First-principles data

TaAl3 (tantalum trialuminide) [I4/mmm], D0_22, constant P = 8 GPa, tension ∥ [100], other stress components relaxed, stress and strain relative to the hydrostatically compressed cell; DFT (r2SCAN) (remark: past the first instability in r2SCAN); strain enthalpy (at 17.5% tensile strain): 228.3 meV/atom